crystal; case; functional; remark; result
amorphous HfO2 with 6.7 OH/nm²; "reaction O-H* + GaCl3 → O-GaCl2* + HCl at a full inhibitor layer of (dimethylamino)trimethylsilane (bound by SiMe3(NMe2) + H* → SiC3H9* + C2H7N; 2.5 per nm²), cell footprint 1.19 nm², gas pressure set to 10 Pa"; transition-state theory on ωB97M-V//r²SCAN+rVV10; "not checked against measurements; from a constrained structure, not a true saddle; one patch of a glass that a learned potential made; the top may be a constrained point on the way into the layer; with estimated vibrations"; "Arrhenius activation energy of the reaction from the adsorbed state (250 °C) 1.63 eV; log10 of the rate constant of the reaction from the adsorbed state in s⁻¹ (250 °C) -2.6; log10 of the reaction probability per collision (250 °C) -1.3"
W (110), bare; "reaction C6H6N* + H2 → aniline + H* at a full inhibitor layer of aniline (bound by aniline → C6H6N* + ½ H2; 2.7 per nm²), cell footprint 1.48 nm², gas pressure set to 10 Pa"; transition-state theory on r²SCAN+rVV10; this method missed its lab check on layers' densities and losses; "Arrhenius activation energy of the reaction from the adsorbed state (250 °C) 0.76 eV; log10 of the prefactor of the reaction from the adsorbed state in s⁻¹ (250 °C) 10.9; log10 of the rate constant of the reaction from the adsorbed state in s⁻¹ (250 °C) 3.5; log10 of the reverse rate constant in s⁻¹ (250 °C) 3.8; Arrhenius activation energy of desorption of the gaseous product (250 °C) 2.52 eV; log10 of the prefactor of desorption of the gaseous product in s⁻¹ (250 °C) 19.4"
amorphous SiO2 with 4.1 OH/nm²; "reaction O-H* + Ru(tmm)(CO)3 → O-Ru(CO)3(tmm·H)* (Ru(tmm)(CO)3 = tricarbonyl(trimethylenemethane)ruthenium) at a full inhibitor layer of 1,3-diisopropylimidazol-2-ylidene (bound by IiPr + H* → C9H17N2*; 0.7 per nm²), cell footprint 1.45 nm², gas pressure set to 10 Pa"; transition-state theory on rev-vdW-DF2//r²SCAN+rVV10; "not checked against measurements; one patch of a glass that a learned potential made; the slab has a lower form; with estimated vibrations"; "Arrhenius activation energy of the reaction from the adsorbed state (250 °C) 1.00 eV; log10 of the rate constant of the reaction from the adsorbed state in s⁻¹ (250 °C) 3.0; log10 of the reverse rate constant in s⁻¹ (250 °C) 3.3; log10 of the forward rate per site in s⁻¹, ignoring the reverse reaction (250 °C) -5.7"
clean TiN(100); "reaction [C4H7O2]* + MoO2Cl2 → Cl* + [C4H7O2]MoO2Cl* at a full inhibitor layer of butanoic acid (bound by nPrCOOH → C4H7O2* + ½ H2; 5.6 per nm²), cell footprint 1.78 nm², gas pressure set to 10 Pa"; transition-state theory on optB88-vdW//r²SCAN+rVV10; "not checked against measurements; from a constrained structure, not a true saddle; the adsorbed precursor is ionized, so this holds only at about one per cell; the constraint may raise the top; with estimated vibrations"; "Arrhenius activation energy of the reaction from the adsorbed state (400 °C) 1.93 eV; log10 of the rate constant of the reaction from the adsorbed state in s⁻¹ (400 °C) -3.9; log10 of the forward rate per site in s⁻¹, ignoring the reverse reaction (400 °C) -11.1"